* SnHfS3Se (No. 8), +2% biaxial strain in the (001) plane: PBE+D3(BJ) ΔE vs. the undeformed cell 4.642 meV atom⁻¹, avg. in-plane stress (+ = tension) 1.602 GPa
* Cr2S3O9 (No. 176): r2SCAN meta-GGA largest single-site spin moment (m_max) 2.890 Bohr magnetons